Computed values

θ-Al2O3 in No. 12, substitutional F on the O site, S = 1/2 center of charge 0 and roughly Cs symmetry, on the O site coordinated by 3 Al at 1.79 Å on average; DD-PBE0 on HSE06 geometries (remark: this charge is never the stable one); spin population summed over all Al atoms: 0.61 electrons; spin population summed over all F atoms: 0.11 electrons; spin population summed over all O atoms: 0.28 electrons